Computed values

crystal; symmetry; system; theory; radial distance R of the 4 nearest O atoms from Si [Å]; Si–O stretching force constant for the 4 nearest O neighbors [eV/Å²]; Si–O distance (5th to 6th nearest O atoms) [Å]; Si–O stretching force constant for the 5th to 6th nearest O atoms [eV/Å²]
rutile SnO2; P42/mnm; Si on Sn's site, neutral; PBEsol; 1.86; 1.9; 1.89; 0.2